Simulation summary

InGaZnO4 (P2/m), Tc on Ga's site, Ga and Zn ordered in rows, charge +3, spin 1/2, about Cs symmetry, nucleus: In with 6 O at 2.11 to 2.37 Å, 3.7 Å from the atom with the most spin, mean of 2 alike by DD-PBE0 on HSE06 geometries → net spin on the atom (in its Voronoi cell) 0.001 electrons
Si-I, N–Ge complex (N$_{i}$–Ge$_{Si}$), charge 0, spin 1/2, about Cs symmetry, nucleus: Ge with 4 Si at 2.41 to 2.49 Å, part of the defect, 3.98 Å from the atom with the most spin by PBEsol on HSE06 geometries → net spin on the atom (in its Voronoi cell) 0.003 electrons
monoclinic HfO2 (P21/c), Ni on Hf's site, charge 0, spin 1, about C1 symmetry, nucleus: Hf with 7 O at 2.04 to 2.25 Å, 3.82 Å from the atom with the most spin by DD-PBE0 on HSE06 geometries (remark: the ground state is unsure) → net spin on the atom (in its Voronoi cell) -0.011 electrons
α-quartz SiO$_{2}$ (P3$_{2}$21, No. 154), Au replacing Si (Au$_{Si}$), charge 0, spin 1/2, about C1 symmetry, nucleus: Au with 4 O at 1.88 to 1.92 Å, part of the defect, 1.88 Å from the atom with the most spin by HSE → net spin on the atom (in its Voronoi cell) 0.278 electrons, net s spin on the atom (in its PAW sphere) -0.005 electrons, net p spin on the atom (in its PAW sphere) 0.019 electrons, net d spin on the atom (in its PAW sphere) 0.257 electrons
4H-SiC, P–N complex (P$_{C}$–N$_{C}$), 4H polytype, charge +1, spin 1/2, on the hexagonal site of C and the hexagonal site of C, about C1 symmetry, nucleus: Si with 3 C at 1.86 to 1.87 Å and 1 N at 1.88 Å, 3.14 Å from the atom with the most spin by HSE (remark: sensitive to the k-mesh) → net spin on the atom (in its Voronoi cell) 0.020 electrons, net s spin on the atom (in its PAW sphere) 0.002 electrons, net p spin on the atom (in its PAW sphere) 0.007 electrons, net d spin on the atom (in its PAW sphere) 0.002 electrons
β-Si3N4 (P63/m), Ti on Si's site, charge -2, spin 1, about Cs symmetry, nucleus: Si with 4 N at 1.64 to 1.77 Å, 2.97 Å from the atom with the most spin, mean of 2 alike by PBEsol on HSE06 geometries → net spin on the atom (in its Voronoi cell) 0.054 electrons
zinc-blende GaAs (F-43m), interstitial As, charge 0, spin 1/2, about Cs symmetry, nucleus: As with 4 Ga at 2.43 to 2.48 Å, 4.63 Å from the atom with the most spin, mean of 2 alike by PBEsol on HSE06 geometries → net spin on the atom (in its Voronoi cell) 0.037 electrons